[r2SCAN+rVV10] Bi5Ca2Rh3 [Ibam, #72]: net magnetic moment μ = 0.00 Bohr magnetons per atom
[HSE] AgIn5Se8 [P-42m]: phonon thermal conductivity in the direction of highest conductivity at 300 K from HSE06 Boltzmann transport calculations = 3.09 W m⁻¹ K⁻¹
[r²SCAN] Ag2Se [P212121], (101) surface: ionisation energy = 5.43 eV
[Boltzmann equation in r2SCAN] BiCuTe2 [P3m1, #156], temperature: 300: r2SCAN BTE lattice thermal conductivity at 300 K, averaged over x, y and z = 1.18 W m⁻¹ K⁻¹, smallest principal value of the lattice thermal conductivity tensor at 300 K calculated with the r²SCAN functional = 0.96 W m⁻¹ K⁻¹, lattice thermal conductivity anisotropy κ_max/κ_min at 300 K (r2SCAN) = 1.36, mean relative phonon linewidth at 300 K (r2SCAN) = 5.1 %, wave-like tunneling fraction of the lattice thermal conductivity at 300 K from the Boltzmann transport equation with r2SCAN = 7.40 %
[AMSET without the carriers' screening of phonons (r2SCAN's bands fitted to HSE06's, with spin-orbit coupling)] Cu2GeMgTe4 [I-42m, #121]: POP share of the total electron scattering rate at 300 K (pure crystal) = 81 %, AMSET peak σS² along the most favourable axis divided by σS² along the least favourable axis at equal n-type doping and 300 K = 1.3, maximum n-type power factor along the best axis at 300 K (AMSET) = 22.1 μW/(cm K²), electrical conductivity σ calculated with AMSET for 10¹⁹ cm⁻³ electron doping at 300 K = 352 S/cm, electron drift mobility μ computed using AMSET at a carrier density of 10¹⁹ cm⁻³ and 300 K = 219 cm² V⁻¹ s⁻¹
[r2SCAN+rVV10] AlAsSZn [R3m, #160]: mean atomic volume = 21.1 Å3/atom
[r²SCAN] Fe2Mg [Fd-3m, #227]: net magnetic moment μ = 1.67 Bohr magnetons per atom
[r²SCAN] Be2GePbSb4 [I-4, #82]: modulus of elasticity in shear = 33 GPa, modulus of elasticity = 81 GPa
[r²SCAN] Pr2Rh2Cu [C2/c], (101) surface: workfunction = 3.22 eV
[r²SCAN] BaCaMgP2 [Cmc21, #36]: compression modulus = 47 GPa
[r2SCAN+rVV10] InSn2S4 [C2/m], (100) surface: γ_surf = 0.18 J/m2
[r²SCAN] CsSbTeO6 [Imma]: net magnetic moment μ = 0.00 Bohr magnetons per atom
[HSE] GaO3Si [P-31m, #162]: formation enthalpy = -2.17 eV atom⁻¹
[DD-RSH-CAM with spin-orbit coupling] Y2SeO6 [P212121]: computed band gap E_g = 6.20 eV
[r²SCAN] C4NbTi3 [Pm-3m, #221], spin-orbit: if heavy: ρ(300 K) for 8 nm × 8 nm wire (r2SCAN, SOC-corrected where applicable) = 23.1 uOhm cm
[r2SCAN+rVV10, harmonic] InSb4Te7 [P-3m1, #164]: one-dimensional root-mean-square displacement of tellurium at 298 K from dispersion-corrected r2SCAN = 0.109 angstrom
[r2SCAN+rVV10] CaGa3LaOS6(10-2) surface [P21, #4]: ionisation energy = 5.34 eV
[r²SCAN] O7Sc5 [C2/m, #12]: formation enthalpy = -3.68 eV atom⁻¹
[r²SCAN] InScTe3 [R3m, #160], carriers: holes, per-atom: 0.1: r2SCAN superconducting transition temperature at a doping of 0.1 holes per atom = 0.0 K, r2SCAN superconducting transition temperature from anisotropic theory with 0.1 holes per atom = 0.0 K, λ (r2SCAN, 0.1 holes/atom) = 0.26, logarithmic average frequency of the Eliashberg function α²F(ω) from r2SCAN with 0.1 doped holes per atom = 7.1 meV
[HSE] AgGeLa3S7 [P63, #173]: computed band gap E_g = 2.82 eV; vs lab value: band gap 2.5 eV (hexagonal)
[r2SCAN+rVV10] BiGeNaTe3(11-20) surface [P3m1, #156]: γ_surf = 0.48 J/m2
[r2SCAN with the gap of HSE06, with independent particles] Cu2MgSiTe4 [I-42m, #121]: maximum principal index of refraction at λ = 1550 nm = 3.02
[r²SCAN] Hf2Ir2La [I4/mmm, #139]: net magnetic moment μ = 0.00 Bohr magnetons per atom
[r²SCAN] As2CuGa3Te2 [P-4m2, #115]: volumetric mass density = 5.64 g/cm³, E_hull (compound itself excluded from the hull) = 16 meV per atom, cohesive energy (E_coh) = 3.22 eV atom⁻¹